Simulation summary

compound, space group, theory, result, expt.
BeVO2(PO4), P1, DFT-LDA, theoretical band gap Eg 3.11 eV, -
orthorhombic indium selenobromide (InSeBr), "Pmn21, no. 31", r²SCAN+rVV10, mass per unit volume 4.84 g/cm^3; decomposition energy (negative if stable) 56 meV per atom; cohesive energy per atom 3.07 eV/atom, "InSeBr (CdCl2 type, R-3m): density 5.11 g/cm³ (experimental density, not X-ray)"
ThCr2Si2-type BaPd2As2, -, r²SCAN+rVV10, volume per atom 20.9 Å³/atom, -
orthorhombic La2WO6, "Ccce, no. 68", HSE06 hybrid DFT, theoretical band gap Eg 4.58 eV, -